First-principles data

ordered Cs0.5Rb0.5AgBr3 (space group P4/mmm, tetragonal), ordered, space group P4/mmm, 67% unlike pairs by PET-OMat-S (machine-learned potential) (remark: doubtful: the cells may differ in a second way, such as a distortion that only some of them made, so their differences needn't come from the stated change) -> energy relative to the I-4m2 order 6.723 meV/atom
PdPt2Ni2Ru (space group P4/mmm, tetragonal) by HSE06 hybrid DFT (remark: doubtful: it includes the strain energy of another functional's geometry) -> energy relative to the I-4m2 order -22.02 meV/atom
Sc4SiPS2 (space group Cmme, orthorhombic) by optB88-vdW (remark: doubtful: it includes the strain energy of another functional's geometry) -> energy relative to the I-4m2 order 2.334 meV/atom
SrCuNiP2 (space group C2) by optPBE-vdW (remark: doubtful: it includes the strain energy of another functional's geometry) -> energy relative to the I-4m2 order -6.848 meV/atom
Ga2In2BAs5 (space group Imm2, orthorhombic), ordered, space group Imm2, 60% unlike pairs by BEEF-vdW (remark: doubtful: it includes the strain energy of another functional's geometry) -> energy relative to the I-4m2 order -3.497 meV/atom
NiCoCaSi2 (space group I-4, tetragonal) by r2SCAN meta-GGA (remark: doubtful: the cells may be in different spin or electronic states, so their differences needn't come from the stated change) -> energy relative to the I-4m2 order -18.35 meV/atom
RhFeSrAs2 (space group F222, orthorhombic), atomic ordering with F222 symmetry by HISS (remark: doubtful: it includes the strain energy of another functional's geometry) -> energy relative to the I-4m2 order -27.54 meV/atom
CdLiCsSe2 (space group P2/c, monoclinic) by DFT (PBEsol) (remark: doubtful: it relaxed to a cell whose proportions differ from the given one's by over 8%) -> energy relative to the I-4m2 order 12.42 meV/atom
YMnFeSi2 (space group F222), F222 order by optPBE-vdW (remark: doubtful: it includes the strain energy of another functional's geometry) -> energy relative to the I-4m2 order 13.61 meV/atom
ordered PbS0.25Se0.5Te0.25 (space group Cmme, orthorhombic) by HSE06 hybrid DFT (remark: doubtful: it includes the strain energy of another functional's geometry) -> energy relative to the I-4m2 order -4.531 meV/atom
MgCd2Hg2Se5 (space group C2) by DFT (PBEsol) (remark: doubtful: it relaxed to a cell whose proportions differ from the given one's by over 8%) -> energy relative to the I-4m2 order 2.278 meV/atom
ZrPdCoSi2 (space group F222, orthorhombic), atomic ordering with F222 symmetry by GAM (remark: doubtful: it includes the strain energy of another functional's geometry) -> energy relative to the I-4m2 order -23.23 meV/atom